Computed values

With SevenNet-l3i5 (machine-learned potential), we obtain for a neutral Ta-on-Zr antisite in ZrTaN2 in P-6m2 (36-atom cell, from the pure elements) a formation energy of 1.35 eV.
Calculations on a neutral Hf vacancy (next to 5 C and 1 N) in TiHf2C2N in I4mm (30-atom cell, from the pure elements) with RPBE (remark: doubtful: it includes the strain energy of another functional's geometry) yield a formation energy of 6.92 eV.
Calculations on a neutral Zr-site vacancy in HfSe$_2$Te$_2$Zr in No. 10 (24-atom cell, from the pure elements) with PBE+D3(BJ) yield a formation energy of 4.99 eV.
Calculations on a neutral In-site vacancy in AlInS$_3$ in No. 148 (30-atom cell, from the pure elements) with DFT (LDA) (remark: doubtful: it includes the strain energy of another functional's geometry) yield a formation energy of 5.21 eV.
With SevenNet-0 (machine-learned potential), we obtain for a neutral Se-on-Te antisite (site 1 of 2) in Cd$_6$S$_3$SeTe$_2$ in No. 156 (36-atom cell, from the pure elements) a formation energy of -0.40 eV.
With PET-OMAD-S (machine-learned potential), we obtain for a neutral S-on-Zn antisite (site 5 of 6) in ordered ZnS$_{0.5}$Se$_{0.5}$ in No. 156 (36-atom cell, from the pure elements) a formation energy of 3.64 eV.
Calculations on a neutral Mo interstitial in MoReS$_8$W$_2$ in No. 25 (24-atom cell, from the pure elements) with optB88-vdW (remark: doubtful: it includes the strain energy of another functional's geometry) yield a formation energy of 2.20 eV.
Calculations on a neutral Zr-site vacancy (site 1 of 2) in CrN$_5$Zr$_4$ in No. 71 (30-atom cell, from the pure elements) with DFT-r2SCAN (remark: doubtful: it includes the strain energy of another functional's geometry) yield a formation energy of 2.31 eV.
Calculations on a neutral S interstitial in TiMoS4 in P-6m2 (24-atom cell, from the pure elements) with r2SCAN+D3(BJ) yield a formation energy of 1.88 eV.
With r2SCAN+D3(BJ), we obtain for a neutral S-on-Se antisite in SSeZr in No. 156 (27-atom cell, from the pure elements) a formation energy of -0.42 eV.
With DFT-PBEsol, we obtain for a neutral C vacancy (site 3 of 3) in GeSi5C5Sn in Cm (36-atom cell, from the pure elements) a formation energy of 0.19 eV.
With DFT-r2SCAN, we obtain for a neutral B-site vacancy in ordered Hf$_{0.5}$Ti$_{0.5}$B$_2$ in No. 191 (24-atom cell, from the pure elements) a formation energy of 3.67 eV.